ordered Ge0.3125Si0.6875 [Pm] was studied in r²SCAN, where its volume equals 20.9 Å³ per atom.
AlInGa6Sb8 [F-43m] (at 2 GPa) was studied in GGA-PBE, where its volume equals 29.6 Å³ per atom.
Within PW91, B2NP [P3m1] is found to have a calculated smallest direct gap of 0.972 eV.
Within DFT-LDA, Cr2As [P4/nmm] is found to have a magnetic moment of 0.00 μB per atom.
Within GGA-PBE, MgSc2C2 [P-6m2] (biaxially strained by -0.5% in the (0001) plane) is found to have a lattice constant a of 3.628 Å, a lattice constant c of 6.846 Å, a density of 2.942 g/cm³, a mean distance to the nearest neighbour of 2.195 Å, a shortest distance from Sc to its first shell of neighbours of 2.174 Å and a longest distance from Sc to its first shell of neighbours of 2.498 Å.
Within GGA-PBE, NbWB2 [Amm2] is found to have a density of states within about 0.2 eV of the Fermi level of 0.363 states/eV per atom and a mean Fermi velocity of 6.033 10⁵ m/s.
Within GGA-PBEsol, cadmium zirconate [R3c] (+1.5% [1-100] uniaxial strain) is found to have an electron effective mass of 0.41 electron masses.
Within rev-vdW-DF2, TaWS4 [P-6m2] is found to have a volume of 18.6 Å³ per atom.